* La$_2$Au$_3$Zn$_4$Ga in No. 115, In$_{\mathrm{Zn}}$ defect (site 1 of 3), substitution level 1/16: r2SCAN+SOC DOS near E$_F$ (about ±0.4 eV) 0.565 states/eV per atom
* PtAuAg2 in Pmm2, Ni substituting for Ag (next to 6 Ag, 4 Au and 2 Pt), 1 in 16: DFT-PBEsol DOS near E$_F$ (about ±0.4 eV) 0.504 states/eV per atom
* BaMg$_2$Ag$_4$ in No. 139, Cd$_{\mathrm{Mg}}$ defect, substitution level 1/8: DFT-PBEsol DOS near E$_F$ (about ±0.4 eV) 0.380 states/eV per atom
* Ba$_8$ZnGa$_2$ in No. 2, neutral H$_{\mathrm{i}}$ defect, supercell of 33 atoms: DFT-PBEsol DOS near E$_F$ (about ±0.4 eV) 0.972 states/eV per atom
* MgRu2Ge2 in I4/mmm, Os substituting for Ru, 1 in 10: SOGGA DOS near E$_F$ (about ±0.4 eV) 0.389 states/eV per atom
* NbFe in Pm-3m: HISS DOS near E$_F$ (about ±0.4 eV) 0.490 states/eV per atom, spin polarization ratio near the Fermi energy 36.03 %, largest atomic spin magnetic moment 2.784 Bohr magnetons
* CuNi5Se8 in F-43m, Sn substituting for Ni (4-fold site), 5% Sn: BEEF-vdW DOS near E$_F$ (about ±0.4 eV) 0.689 states/eV per atom
* Cu$_3$Al in No. 139: HSE03 DOS near E$_F$ (about ±0.4 eV) 0.254 states/eV per atom